Task: estimate the HSE result for one N atom replacing one O atom in a-In2O3 (at an O site with original In–O bond lengths of 2.09, 2.14, 2.21 and 2.27 Å) (remark: a learned potential made the glass; not checked against measurements, and a related check on crystals missed; a single hole may be bound too weakly; one site in one model).
Answer: effective correlation energy U -0.78 eV

Q: What does detailed balance with unit sticking on optB88-vdW//rev-vdW-DF2 give for SiF4 adsorbed on the Si-terminated (112) surface of tetragonal MoSi2 (remark: the same calculation in rev-vdW-DF2 missed its lab check on binding energies)?
A: The log10(k_des/s⁻¹) at 200 °C is 12.3, the log10(k_des/s⁻¹) at 300 °C is 12.6 and the log10(k_des/s⁻¹) at 400 °C is 12.8.

Q: What does r²SCAN ΔSCF give for a Ga atom (neighbours O at 1.83, 1.86 and 1.89 Å; H at 1.54 Å; nearest metal Ga at 3.06 Å; 1.54 Å from the defect) at interstitial H (charge -1; as H on metal; nearest metals Ga at 1.5 Å and In at 3.3 Å) in low-density non-crystalline InGaZnO4 (mass density 4.75 g/cm³) (remark: not checked against measurements; a learned potential made the glass; usually not the lowest form at this charge; without the cell's charged background, about 0.2 eV higher per unit of positive charge)?
A: The Ga 2p core-level binding energy shift relative to the Ga average in the defect-free film is -0.16 eV.

Q: What does harmonic transition-state theory on rev-vdW-DF2 give for CH3O(ads) → CH3(ads) + O(ads) on the Mo(111) surface (remark: this method missed its lab check on barriers)?
A: The lg(k_fwd/s⁻¹) at 200 °C is 0.7, the lg(k_fwd/s⁻¹) at 300 °C is 2.8, the lg(k_fwd/s⁻¹) at 400 °C is 4.3 and the common logarithm of the rate constant of the back reaction in s⁻¹ per site, at 300 °C and unit coverages is -6.7.